compound	symmetry	functional	remark	result
w-boron nitride	-	AM05	-	hole effective mass (harmonic mean over directions) 0.692 mₑ
hexagonal LiBaAs	P-6m2	PBEsol	without LO-TO splitting	ω_max(Γ) 363 cm^-1